DFT results

Compound, Case, Method, Remark, Result
gas-phase reaction Hf(NHMe)(OMe)3 → Hf(OMe)3 + NHMe, -, a collision-limit estimate on PBE0-D3(BJ), not checked against measurements, "log10(k∞,max/s⁻¹) at 200 °C -22.6; log10(k∞,max/s⁻¹) at 300 °C -15.2; log10(k∞,max/s⁻¹) at 400 °C -10.0"
SiH3CH3 on Co/Si-terminated CoSi(100) at an initial Co adatom coverage of 20.5 × 10¹⁴ cm⁻², 1.17 nm² cell, rev-vdW-DF2, this method missed its lab check on clean surfaces; a pose with a barely broken bond is lower; an adsorbed state may be short-lived; it may split as it lands, adsorbate binding energy (negative = attractive) -1.80 eV
non-crystalline In-Ga oxide of metal composition In:Ga = 1:2, "O atom (neighbours Ga at 1.88 Å (which has 5 O), In at 2.11 Å (6 O), In at 2.14 Å (6 O), In at 2.43 Å (6 O)), defect-free, quenched sample 4", DFT-r2SCAN, not checked against measurements; a learned potential made the glass, "ΔEB(O 1s, initial state) with respect to the pristine-film O average 0.02 eV"
gas-phase ion-pair formation e⁻ + YCl2(OtBu) → YCl2⁻ + OtBu⁺ (rearranged) + e⁻, -, PBE0-D3(BJ)//ωB97X-D3(BJ), not checked against measurements, thermodynamic threshold (T = 0 K) 9.53 eV
a-InGaZnO (In:Ga:Zn = 1:3:6), "O atom (bonded to 2 In and 2 Zn at 2.00 to 2.32 Å), defect-free, quenched sample 6", DFT-r2SCAN, such values missed their lab check; a learned potential made the glass, ¹⁷O QCC (C_Q) -2.83 MHz; electric field gradient asymmetry parameter 0.81
amorphous Ga-Zn oxide (Ga:Zn = 1:5), "Zn atom (bonded to 4 O; 3.85 Å from the defect) (the lower in coupling of 2 such) at an O vacancy (charge 0; the missing O was bonded to 4 Zn; nearest metals Zn at 1.3 Å, Zn at 1.7 Å, Zn at 1.8 Å, Zn at 2.9 Å and Zn at 3.5 Å)", DFT-r2SCAN, such values missed their lab check; a learned potential made the glass, nuclear quadrupole coupling constant C_Q of ⁶⁷Zn 19.2 MHz; electric field gradient asymmetry parameter 0.88
a-InGaZnO (In:Ga:Zn = 5:1:6), "O atom (bonded to 3 In and 1 Zn; 2.93 Å from the defect) at an O vacancy (charge +2; the missing O was bonded to 3 In; nearest metals In at 2.1 Å, In at 2.3 Å, In at 2.4 Å, In at 3.0 Å and In at 3.2 Å)", DFT-r2SCAN, "not checked against measurements; a learned potential made the glass; without the cell's charged background, about 0.2 eV higher per unit of positive charge; with the core hole its sign may differ", "ΔEB(O 1s, initial state) with respect to the pristine-film O average 0.77 eV; initial-state oxygen 1s core-electron binding energy minus that of the same atom without the defect 0.35 eV"
SiH3CH3* → CH3* + SiH3* step on Si-terminated NbSi2(10-12) already holding 7.8 CH3O* per nm², 1.53 nm² cell, RPBE//rev-vdW-DF2, "not checked against measurements; the surface itself rearranges; an adsorbed state may be short-lived; the layer rearranges into a higher form than its reference, and a lower one may exist", reaction energy with each species adsorbed separately 1.90 eV
unfunctionalized RuAl(110), "ordered monolayer of the phosphonic acid C4H11O3P (R-PO(OH)2 → RPO3* + H2, R = butyl), 3.19 molecules per nm², 2 per cell", optB88-vdW on rev-vdW-DF2 geometries, "this kind of calculation missed its lab check; r2SCAN+rVV10's magnetism here may be an artefact; such changes were mostly too negative; noisy by about 0.05 eV; the molecules pull a cation off the surface, and may etch it", overlayer-induced change in work function ΔW -1.36 eV
AlN, "phosphorus dopant on a nitrogen site (P_N), net spin 1 μB at charge +3 and 0 μB at charge +2", HISS, the same atoms are lower as another defect; this method missed its lab check, E(3+/2+) - E_VBM 0.66 eV; E_CBM - E(3+/2+) 5.95 eV
polar Pca2_1 Hf0.5Zr0.5O2(001) slab between two RuAl(110) electrodes held at the same potential, "8 cation planes thick, ordered alloy, CsCl-type RuAl strained to fit the film, abrupt single-domain model, polarization counted from cubic fluorite, with 1/2 O removed and 1/2 F added for each outermost cation at its top interface, polarized toward the top interface", PBEsol on r2SCAN+rVV10 geometries, the same calculation in HSE06 missed its lab check, φBn at the interface where P points from the electrode into the film 1.43 eV; Φn (P pointing toward the interface) 1.96 eV; Φp (P pointing away from the interface) 2.62 eV; hole SBH at the interface on the head side of the polarization vector 2.09 eV
MgO, "lead dopant on a magnesium site (Pb_Mg), charge +1, spin 1/2, about Oh symmetry", DD-PBE0 on HSE06 geometries, -, summed spin population Σρ(Mg) 0.02 electrons; summed spin population Σρ(O) 0.68 electrons; summed spin population Σρ(Pb) 0.30 electrons
bixbyite In2O3, "iron dopant on an indium site (Fe_In), S6-symmetric In site, charge +1, 4 unpaired electrons, no free-carrier scattering, 1e20 defects/cm³", PBEsol (partly with r2SCAN force constants) + T-matrix and Boltzmann transport, the same calculation in r2SCAN missed its lab check on dopants that give free carriers; the defect's scattering is probably a little low; leaves out scattering by the defect's spin or reorientation; the change in the bonds probably reaches beyond the atoms calculated, mean phonon relaxation rate due to defect scattering at 0.5 THz 0.046 ns⁻¹; mean phonon relaxation rate due to defect scattering at 1 THz 0.66 ns⁻¹; mean phonon relaxation rate due to defect scattering at 1.5 THz 3.1 ns⁻¹; mean phonon relaxation rate due to defect scattering at 2 THz 12 ns⁻¹; mean phonon relaxation rate due to defect scattering at 3 THz 65 ns⁻¹; mean phonon relaxation rate due to defect scattering at 4 THz 60 ns⁻¹
O vacancy with 2 N in place of 2 O beside it near the interface of orthorhombic Hf0.5Zr0.5O2(100) on amorphous SiO2, 0.3 Å into the orthorhombic Hf0.5Zr0.5O2 from interface 1, TASK, one site in one model; a metastable level in HSE06; the defect moves or rebonds away from this site; includes a wider rearrangement of the stack; the same calculation in HSE06 missed its lab check, trap level Et(+2/+1) referenced to EV of orthorhombic Hf0.5Zr0.5O2 1.08 eV; trap level Et(+1/0) referenced to EV of orthorhombic Hf0.5Zr0.5O2 0.93 eV
GaN, "fluorine dopant on a nitrogen site next to a lithium dopant on a gallium site (F_N–Li_Ga), charge 0, Cs symmetry, local vibrational mode: the 4th highest of 6, in a phonon gap", DFT-r2SCAN, "its lab check passed, but had no case like this", harmonic frequency shift on replacing the defect's ⁷Li with ⁶Li 7.7 cm⁻¹
"SnS-type SiGeS2 monolayer, SiS side up and GeS side down", relaxed from a polar start, DFT (LDA), not checked against measurements; the polarization's branch is taken from another method; another form is lower than the polar one, 2D electric polarization in the plane of the sheet 554 pC/m; effective charge per metal atom averaged over the polar displacement 4.6 e